C vacancy near the interface of SiO2 on 4H-SiC(11-20), interface 1, 3.8 Å deep in SiC (4H polytype), site with Si coordination number 4
functional: HSE06
remark: one site in one model; shallow levels aren't counted
q(EF = E_VBM), 4H-SiC: 2 e
q(EF = EC), 4H-SiC: -2 e